DFT results

Within hybrid DFT (HSE06), the (Sc(Hf) + Ta(Hf)) complex in HfZrO₄ (Pc, #7) (ordered phase of the alloy, minimum-energy defect configuration at each q) (remark: not checked against measurements) is found to have a (0/+) CTL above the VBM of 0.59 eV, a ∂(ε(+1/0) − E_VBM)/∂P of -3 meV/GPa and a shift per unit pressure of the (+1/0) trap depth measured from the conduction band edge, E_C − E_T of 14 meV/GPa. Within DD-r2SCAN, the Nᵢ defect in cubic In₂O₃ (total magnetization (μB): 0 for q = +3, 1 for q = +2) is found to have a (2+/3+) CTL above the VBM of 1.28 eV and a (2+/3+) CTL below the CBM of 2.24 eV. Within HISS, the (Sc(Hf) + Vac(O)) complex in monoclinic HfO₂ (P2₁/c, #14) (3-fold Hf-coordinated O site, mean distance 2.08 Å, total magnetic moment 1 μB for q = +2 and 0 μB for q = +1) (remark: the host itself traps this carrier about as well; this method missed its lab check) is found to have a (+/2+) CTL above the VBM of 0.74 eV and a (+/2+) CTL below the CBM of 5.83 eV. The As(O) defect in wurtzite ZnO (P6₃mc, #186) (total magnetization (μB): 0 for q = +3, 1 for q = +2) was studied in hybrid DFT (HSE06) (remark: it has rearranged away from the named sites; the same atoms are lower as another defect; one charge is never the lowest (negative U)), where its (2+/3+) CTL above the VBM equals 1.29 eV and its (2+/3+) CTL below the CBM equals 1.26 eV. Cd on Ti's site in tetragonal PbTiO3 (P4mm) was studied in DD-RSH-CAM, where its (2-/0) CTL above the VBM equals 0.57 eV and its (2-/0) CTL below the CBM equals 3.29 eV. The Moᵢ defect in zircon-type ZrSiO₄ was studied in r2SCAN with HSE06 band edges (remark: a lower state may be missing; less sure for a partly filled d or f shell; the host's gap may be too narrow), where its (+/2+) CTL above the VBM equals 3.96 eV, its (+/2+) CTL below the CBM equals 2.49 eV, its (0/+) CTL above the VBM equals 4.81 eV, its (0/+) CTL below the CBM equals 1.64 eV, its (2-/0) CTL above the VBM equals 5.44 eV and its (2-/0) CTL below the CBM equals 1.01 eV. Within hybrid DFT (HSE06), vanadium (V, which isn't a vacancy) on Y's site in YAl3N4 (Cm) (an ordered alloy) (remark: less sure for a partly filled d or f shell; the host's gap may be too narrow; this method missed its lab check) is found to have a (+/2+) CTL above the VBM of 1.32 eV, a (+/2+) CTL below the CBM of 2.41 eV, a (0/+) CTL above the VBM of 2.42 eV and a (0/+) CTL below the CBM of 1.31 eV. Within hybrid DFT (HSE06), the Mg(Ge) defect in hexagonal GeO₂ (most favourable atomic arrangement for each defect charge) (remark: a doubtful state; not checked against measurements) is found to have a (-/0) CTL above the VBM of 2.31 eV, a ∂(ε(0/-1) − E_VBM)/∂P of 108 meV/GPa and a shift per unit pressure of the (0/-1) trap depth measured from the conduction band edge, E_C − E_T of -52 meV/GPa. The (Al(Si) + Au(Si)) complex in c-Si (most favourable atomic arrangement for each defect charge) was studied in DFT (r2SCAN) (remark: the spin is unsure), where its (0/+) CTL above the VBM equals 0.05 eV, its ∂(ε(+1/0) − E_VBM)/∂P equals 0 meV/GPa and its shift per unit pressure of the (+1/0) trap depth measured from the conduction band edge, E_C − E_T equals -17 meV/GPa. The (Be(Si) + Oᵢ) complex in 4H-SiC (most favourable atomic arrangement for each defect charge) was studied in hybrid DFT (HSE06) (remark: its two charges lie on unlike sites or axes; not checked against measurements), where its (2-/-) CTL above the VBM equals 1.85 eV, its ∂(ε(-1/-2) − E_VBM)/∂P equals -3 meV/GPa and its shift per unit pressure of the (-1/-2) trap depth measured from the conduction band edge, E_C − E_T equals 6 meV/GPa. Interstitial Ti in Al4Sb3As (P-43m) (an ordered alloy) was studied in DD-RSH-CAM (remark: a lower state may be missing; spin-orbit coupling matters here, and is left out; less sure for a partly filled d or f shell; this method missed its lab check), where its (+/2+) CTL above the VBM equals 0.63 eV and its (+/2+) CTL below the CBM equals 0.85 eV. an interstitial Sc in p-OSG (SiCOH), CH3/Si = 2/3 (ground-state site in each structural model, averaged over models) was studied in DD-PBE0 on r2SCAN geometries (remark: not checked against measurements; the glass is a bond-switching model), where its (+/2+) CTL above the VBM equals 4.89 eV and its (0/+) CTL above the VBM equals 7.70 eV.